Calculated properties

[r2SCAN+rVV10] U8VMo2Tc in Pmmm, #47: formation energy = -0.03 eV atom⁻¹
[HSE06] ZnRh2Te4 in Fd-3m, #227: computed minimum direct energy gap = 0.98 eV
[r2SCAN] TiWP2 in P-6m2, #187: net magnetic moment μ = 0.00 μB per atom
[a learned potential, harmonic, on a structure that the potential relaxed and DFT didn't] WSiO5 in P4/n, #85: wavenumber of the lowest-lying q = 0 optical phonon computed with an ML potential (negative for an unstable mode) = 93 1/cm, ω_max(Γ) (MLIP, no LO-TO splitting) = 1143 1/cm, lowest vibrational wavenumber among modes that double the unit cell (machine-learned force field, negative when imaginary) = 73 1/cm, largest imaginary phonon frequency from a machine-learning potential (given as negative, 0 if none) = 0 1/cm, phonon ω_max (MLIP) = 1193 1/cm, average phonon frequency from a machine-learning interatomic potential = 486 1/cm
[r2SCAN] Y3GaTe6 in Cmc21, #36: K0 = 43 GPa
[DD-RSH-CAM with spin-orbit coupling] Ba4HgAl6O14 in I-42m: computed lowest direct band-to-band transition energy minus band gap in DD-RSH-CAM = 0.00 eV
[r2SCAN] ZrTi3Ta16N24 in P312: shear elastic modulus = 202 GPa, E-modulus = 493 GPa
[perturbation theory (r2SCAN)] Mg3BiSb5 in I212121: electronic contribution to the dielectric constant as entered in AMSET = 14.8